YSc$_{2}$Ni$_{3}$ (1 1 0) in P4/mmm, No. 123, film 4.5 angstroms in thickness
functional: LDA
density of states within about 0.2 eV of the Fermi level: 0.763 states/eV per atom

La2ZnIrO6 in P21/c, (010) surface, 8.6 Å film
functional: r2SCAN+D3(BJ)
surface energy: 1.6 J/m²

Zr$_{2}$Ti$_{3}$Al in P$\bar{6}$2c, No. 190, neutral antisite Ti on the Zr sublattice (TiZr), 36-atom simulation cell
functional: SCAN+rVV10
density of states within about 0.4 eV of the Fermi level: 1.143 states/eV per atom

MgLaPd$_{2}$Al (1 0 0) in P4/nmm, No. 129, film 10.7 angstroms in thickness
functional: WC
work function: 3.1 eV

Rb$_{2}$NaZrOF$_{5}$ in I4mm, No. 107, neutral antisite Na on the Rb sublattice (NaRb), 30-atom simulation cell
functional: HSE
mean outward shift of the defect site's first shell of neighbours: -0.018 Å
largest shift of a host atom: 0.744 Å

Ca$_{2}$PtNi$_{3}$ in R$\bar{3}$m, No. 166, Sr replacing Ca (SrCa), 1 of 8 replaced
functional: MS-B86bl
remark: doubtful: it includes the strain energy of another functional's geometry
substitution energy: 0.7 eV

Sc$_{5}$Bi$_{4}$Te in I4/m, No. 87, neutral vacancy on the Bi sublattice (VBi), 30-atom simulation cell
functional: r2SCAN+D3(BJ)
density of states within about 0.4 eV of the Fermi level: 0.427 states/eV per atom

SrNiH$_{6}$ (11$\bar{2}$0) in R$\bar{3}$m, No. 166, film 9.3 angstroms in thickness
functional: HSEsol+SOC
calculated smallest direct gap: 3.153 eV

Li5PS4Cl2 in Amm2, Bi substituting for S (4-fold site), 6.25% Bi
functional: HSE
remark: doubtful: the cells may be in different spin or electronic states, so their differences needn't come from the stated change
calculated widest gap near the Fermi level: 1.134 eV

TiGeO$_{4}$ (1 0 0) in C2/m, No. 12, film 4.7 angstroms in thickness
functional: r2SCAN+D3(BJ)
electron affinity: 4.1 eV

CaBi$_{2}$ZrO$_{6}$ in R3, No. 146, neutral antisite Zr on the Bi sublattice (ZrBi) (site 2 of 2), 30-atom simulation cell
functional: LDA
remark: doubtful: differences from other cells or methods may come from unequal k-meshes, smearings or other settings
largest spin moment on one atom: 0.356 μB

InGa$_{2}$AlSb$_{4}$ in P$\bar{4}$m2, No. 115, neutral vacancy on the Ga sublattice (VGa), 32-atom simulation cell
functional: r2SCAN+rVV10
remark: doubtful
net spin moment of the cell: 0.247 μB
largest spin moment on one atom: 0.024 μB